We ran revPBE on CdMnO₂ (space group No. 166) (under biaxial strain of +0.75% in the (0001) plane) (remark: not the ground state) and found that its largest spin moment on one atom is 4.378 μB.
We ran PBE+U on Tb₃Bi₃V₂O₁₄ (space group No. 166) and found that its lattice constant a is 7.308 Å and its lattice constant c is 19.63 Å.
When NiCu (space group No. 187) is calculated with PBE (remark: doubtful: it includes the strain energy of another functional's geometry), the formation energy is 0.05 eV per atom.
When HfWS₅ (space group No. 107) (pressurized to 1 GPa) is calculated with WC, the volume is 33.6 Å³ per atom.